At the PBEsol on HSE06 geometries level, the point defect Cr_La in hexagonal La₂O₃ (space group P3̄m1) (charge -1, spin 2, about C1 symmetry, nucleus: Cr with 4 O at 2.00 to 2.11 Å, part of the defect and with the most spin) (remark: transition-metal guests' couplings missed their lab check; the orbital term is left out, and may be large) shows a ⁵³Cr isotropic hyperfine parameter a of -3.21 MHz and a ⁵³Cr dipolar hyperfine coupling A_dip (A∥ = A_iso + 2A_dip) of -3.76 MHz.